Computed values

* monoclinic hafnium dioxide (#14), O-site P (P_O), on the O site with 3 Hf neighbours at a mean 2.08 Å, net spin 0 μB at charge +3 and 1 μB at charge +2, in a metastable form at charge +3: DD-r2SCAN (remark: it has rearranged away from the named sites; one charge is never the lowest (negative U)) (+3/+2) triple donor level above the valence band 3.47 eV, (+3/+2) triple donor level below the conduction band 3.11 eV